Ce3Si2S8Cl [C2/c]; r2SCAN meta-GGA; number of electrons in occupied 3p states per Cl atom 5.5; Cl 3p-band center vs. VBM (occupied states) -3.09 eV
La3SbN [P6_3/mmc]; r2SCAN+rVV10; number of electrons in occupied 5p states per Sb atom 3.6; DOS-weighted average of E − EF over occupied Sb 5p states -2.73 eV; number of electrons in occupied 2p states per N atom 3.8; DOS-weighted average of E − EF over occupied N 2p states -3.51 eV
C12H8Br2FeN4 [Pnnm]; r2SCAN+rVV10; number of electrons in occupied 3d states per Fe atom 6.2; Fe 3d-band center vs. VBM (occupied states) -3.28 eV; number of electrons in occupied 2p states per C atom 2.4; C 2p-band center vs. VBM (occupied states) -6.34 eV; number of electrons in occupied 2p states per N atom 3.4; N 2p-band center vs. VBM (occupied states) -5.21 eV
La2Rh4Ga3Sn [P-4m2]; r2SCAN meta-GGA; number of electrons in occupied 5p states per Sn atom 2.5; DOS-weighted average of E − EF over occupied Sn 5p states -3.31 eV
Eu4P2I3 [P-3m1]; r2SCAN+rVV10; number of electrons in occupied 5d states per Eu atom 1.5; number of electrons in occupied 4f states per Eu atom 6.8; DOS-weighted average of E − EF over occupied Eu 4f states -0.28 eV; number of electrons in occupied 3p states per P atom 3.9; DOS-weighted average of E − EF over occupied P 3p states -1.71 eV; number of electrons in occupied 5p states per I atom 5.2
TaNb2C2 [R-3m]; r2SCAN meta-GGA; number of electrons in occupied 5d states per Ta atom 3.7; number of electrons in occupied 4d states per Nb atom 4.0; DOS-weighted average of E − EF over occupied Nb 4d states -3.08 eV; number of electrons in occupied 2p states per C atom 3.3; DOS-weighted average of E − EF over occupied C 2p states -4.90 eV
Zn6As5 [R-3c]; r2SCAN meta-GGA; number of electrons in occupied 3d states per Zn atom 10; DOS-weighted average of E − EF over occupied Zn 3d states -6.88 eV; number of electrons in occupied 4s states per As atom 1.8; DOS-weighted average of E − EF over occupied As 4s states -10.49 eV; number of electrons in occupied 4p states per As atom 4.3; DOS-weighted average of E − EF over occupied As 4p states -2.50 eV
Zn6Au5Rh [Immm]; r2SCAN meta-GGA; number of electrons in occupied 4d states per Rh atom 8.8; DOS-weighted average of E − EF over occupied Rh 4d states -2.19 eV; number of electrons in occupied 5d states per Au atom 9.8; DOS-weighted average of E − EF over occupied Au 5d states -5.16 eV; number of electrons in occupied 3d states per Zn atom 10; DOS-weighted average of E − EF over occupied Zn 3d states -7.78 eV
Pd2TaMg [P4/mmm]; r2SCAN meta-GGA; number of electrons in occupied 5d states per Ta atom 4.0; DOS-weighted average of E − EF over occupied Ta 5d states -2.44 eV; number of electrons in occupied 4d states per Pd atom 9.3; DOS-weighted average of E − EF over occupied Pd 4d states -3.72 eV
TiRb2Br2Cl4 [I4/mmm]; r2SCAN+rVV10; number of electrons in occupied 4p states per Rb atom 6.0; Rb 4p-band center vs. VBM (occupied states) -9.00 eV; number of electrons in occupied 3d states per Ti atom 2.4; number of electrons in occupied 4p states per Br atom 5.5; Br 4p-band center vs. VBM (occupied states) -1.26 eV; number of electrons in occupied 3p states per Cl atom 5.5
C24H26N4O6S2 [P-1]; r2SCAN+rVV10; number of electrons in occupied 2p states per C atom 2.7; C 2p-band center vs. VBM (occupied states) -5.24 eV; number of electrons in occupied 1s states per H atom 0.6; H 1s-band center vs. VBM (occupied states) -6.35 eV; number of electrons in occupied 2p states per O atom 4.9; O 2p-band center vs. VBM (occupied states) -3.76 eV
TlCsGeOSe2 [C2/m]; r2SCAN+rVV10; number of electrons in occupied 4p states per Se atom 4.6; Se 4p-band center vs. VBM (occupied states) -1.61 eV
FeNa4Cl6F [F-43m]; r2SCAN+U+rVV10; number of electrons in occupied 3d states per Fe atom 5.7; Fe 3d-band center vs. VBM (occupied states) -5.79 eV; number of electrons in occupied 3p states per Cl atom 5.7; Cl 3p-band center vs. VBM (occupied states) -1.18 eV; number of electrons in occupied 2p states per F atom 5.8; F 2p-band center vs. VBM (occupied states) -2.20 eV
ZnAg2 [I4/mmm]; r2SCAN meta-GGA; number of electrons in occupied 4d states per Ag atom 9.9; DOS-weighted average of E − EF over occupied Ag 4d states -5.10 eV; number of electrons in occupied 3d states per Zn atom 10; DOS-weighted average of E − EF over occupied Zn 3d states -7.80 eV
NbIrSr2O6 [Fm-3m]; r2SCAN meta-GGA; number of electrons in occupied 5d states per Ir atom 7.0; Ir 5d-band center vs. VBM (occupied states) -3.14 eV; number of electrons in occupied 4d states per Nb atom 2.7; Nb 4d-band center vs. VBM (occupied states) -5.82 eV; number of electrons in occupied 2p states per O atom 5.1; O 2p-band center vs. VBM (occupied states) -4.72 eV
MnRbSb [P4/nmm]; r2SCAN+rVV10; number of electrons in occupied 4p states per Rb atom 6.0; Rb 4p-band center vs. VBM (occupied states) -12.14 eV; number of electrons in occupied 3d states per Mn atom 5.4; Mn 3d-band center vs. VBM (occupied states) -3.16 eV; number of electrons in occupied 5s states per Sb atom 1.7; Sb 5s-band center vs. VBM (occupied states) -8.84 eV